{"formula": "Ru₅Sc₂Si₃", "sg": "Cmc2₁", "xc": "r²SCAN", "average Bader charge of Sc [e]": 1.59, "average Bader charge of Ru [e]": -0.87, "average Bader charge of Si [e]": 0.39}
{"formula": "Ti₂SbS₆", "sg": "C2/m", "xc": "r2SCAN+rVV10", "average Bader charge of Ti [e]": 1.85, "average Bader charge of Sb [e]": 1.59, "average Bader charge of S [e]": -0.88}
{"formula": "SrFeBP₂O₁₀H₂", "sg": "C2/c", "xc": "r2SCAN+U", "average Bader charge of Sr [e]": 1.71, "average Bader charge of Fe [e]": 2.05, "average Bader charge of H [e]": 0.65, "average Bader charge of B [e]": 2.45, "average Bader charge of P [e]": 3.88, "average Bader charge of O [e]": -1.53}
{"formula": "AgGa(SO4)2", "sg": "C2/m", "xc": "r²SCAN", "average Bader charge of Ag [e]": 0.81, "average Bader charge of Ga [e]": 2.15, "average Bader charge of S [e]": 4.10, "average Bader charge of O [e]": -1.40}
{"formula": "MoBaO₃", "sg": "Cm", "xc": "r2SCAN+U", "average Bader charge of Ba [e]": 1.63, "average Bader charge of Mo [e]": 2.22, "average Bader charge of O [e]": -1.28}
{"formula": "Sn₂La₄N", "sg": "I4/mmm", "xc": "r²SCAN", "average Bader charge of La [e]": 1.44, "average Bader charge of Sn [e]": -1.97, "average Bader charge of N [e]": -1.83}
{"formula": "Pd2AuTe4", "sg": "C2/m", "xc": "r2SCAN+rVV10", "average Bader charge of Pd [e]": -0.12, "average Bader charge of Au [e]": -0.23, "average Bader charge of Te [e]": 0.12}
{"formula": "Ir₂Ni₆V", "sg": "C2/m", "xc": "r²SCAN", "average Bader charge of V [e]": 1.28, "average Bader charge of Ni [e]": 0.02, "average Bader charge of Ir [e]": -0.70}
{"formula": "K2AgNbS4", "sg": "Fddd", "xc": "r2SCAN+rVV10", "average Bader charge of K [e]": 0.86, "average Bader charge of Ag [e]": 0.26, "average Bader charge of Nb [e]": 1.85, "average Bader charge of S [e]": -0.96}
{"formula": "AlCu₄La₂Si₃", "sg": "P4̄m2", "xc": "r²SCAN", "average Bader charge of La [e]": 1.50, "average Bader charge of Cu [e]": -0.68, "average Bader charge of Al [e]": 1.27, "average Bader charge of Si [e]": -0.51}
{"formula": "Bi₂Pd", "sg": "Fm3̄m", "xc": "r2SCAN+rVV10", "average Bader charge of Pd [e]": -0.52, "average Bader charge of Bi [e]": 0.26}
{"formula": "AlZnZr₆", "sg": "P4/mmm", "xc": "r²SCAN", "average Bader charge of Zr [e]": 0.44, "average Bader charge of Zn [e]": -1.36, "average Bader charge of Al [e]": -1.29}
{"formula": "RuMgLa", "sg": "P6̄2m", "xc": "r²SCAN", "average Bader charge of La [e]": 1.14, "average Bader charge of Mg [e]": 1.39, "average Bader charge of Ru [e]": -2.53}
{"formula": "BiNaF₄", "sg": "P4/mmm", "xc": "r²SCAN", "average Bader charge of Na [e]": 0.91, "average Bader charge of Bi [e]": 2.27, "average Bader charge of F [e]": -0.80}
{"formula": "InAu₁₀Ca", "sg": "Pmmm", "xc": "r²SCAN", "average Bader charge of Ca [e]": 1.55, "average Bader charge of Au [e]": -0.23, "average Bader charge of In [e]": 0.73}
{"formula": "KSb2O4H2Te2", "sg": "R-3", "xc": "r²SCAN", "average Bader charge of K [e]": 0.88, "average Bader charge of Sb [e]": 1.82, "average Bader charge of O [e]": -1.30, "average Bader charge of H [e]": 0.62, "average Bader charge of Te [e]": -0.28}
{"formula": "CuYO₃", "sg": "Pnma", "xc": "r²SCAN", "average Bader charge of Y [e]": 2.26, "average Bader charge of Cu [e]": 1.29, "average Bader charge of O [e]": -1.18}
{"formula": "Al₃InV₁₂", "sg": "Pmmm", "xc": "r²SCAN", "average Bader charge of V [e]": 0.21, "average Bader charge of In [e]": -1.15, "average Bader charge of Al [e]": -0.47}
{"formula": "BiSnIn₂", "sg": "Pmmn", "xc": "r2SCAN+rVV10", "average Bader charge of In [e]": 0.18, "average Bader charge of Sn [e]": -0.10, "average Bader charge of Bi [e]": -0.26}
{"formula": "AlZr₆O", "sg": "R3̄", "xc": "r²SCAN", "average Bader charge of Zr [e]": 0.44, "average Bader charge of Al [e]": -1.13, "average Bader charge of O [e]": -1.54}
{"formula": "Ca2FeTaO6", "sg": "P21/c", "xc": "r2SCAN+U", "average Bader charge of Ca [e]": 1.61, "average Bader charge of Fe [e]": 1.96, "average Bader charge of Ta [e]": 2.98, "average Bader charge of O [e]": -1.36}
{"formula": "Sm₃K₉Si₁₂O₃₂F₂", "sg": "P1̄", "xc": "r²SCAN", "average Bader charge of K [e]": 0.88, "average Bader charge of Sm [e]": 2.30, "average Bader charge of Si [e]": 3.33, "average Bader charge of O [e]": -1.66, "average Bader charge of F [e]": -0.88}
{"formula": "TiTa3Mo2", "sg": "P4/mmm", "xc": "r²SCAN", "average Bader charge of Ti [e]": 0.93, "average Bader charge of Ta [e]": 0.12, "average Bader charge of Mo [e]": -0.65}
{"formula": "MnY₂B₁₀", "sg": "Pbam", "xc": "r²SCAN", "average Bader charge of Y [e]": 1.93, "average Bader charge of Mn [e]": 0.55, "average Bader charge of B [e]": -0.44}